Calculated properties

ωB97X-D3(BJ) gives gaseous CoCl2(OH)⁺ (quartet, rearranged, cation of: dichloro(hydroxo)cobalt) a zero-point energy of 0.441 eV, a lowest harmonic vibrational frequency of 44 cm⁻¹ and a max. harmonic vib. freq. of 3751 cm⁻¹.
ωB97X-D3(BJ) gives gaseous Ga(NHMe)3 (name: tris(methylamido)gallium) a zero-point energy of 4.408 eV.